tetragonal Nb3B2 (P4/mbm, No. 127), C interstitial (C(i)); r²SCAN; binding energy for single-C insertion -1.48 eV; effective volume of one added carbon atom 8.3 Å3; change in total cell magnetisation on addition of one carbon atom 0.00 μ_B